Computed values

Within r²SCAN, As-doped Cu Σ5 (310)[001] symmetric tilt grain boundary (fcc) (solute swapped for a Cu atom 1.6 Å from the plane of the boundary, one per 0.81 nm² of boundary area) (remark: this method missed its lab check) is found to have a segregation energy from a substitutional site in bulk Cu (negative if bound) of -0.28 eV.